Calculated properties

HISS gives interstitial C near the interface between nitrided SiO2 and the polar faces of 4H-SiC (0.6 Å into the amorphous SiO2 from interface 2, the C face, (000-1), of 4H-SiC against nitrided SiO2, bonded to 1 C + 1 O at charge +2, bonded to 1 C + 1 O + 1 Si at charge -2) (remark: one site in one model; one charge is only metastable; includes a wider rearrangement of the stack; the defect moves or rebonds away from this site; the same calculation in HSE06 missed its lab check) a trap energy ET − EV for the -1/-2 transition, with EV of 4H-SiC of 4.85 eV.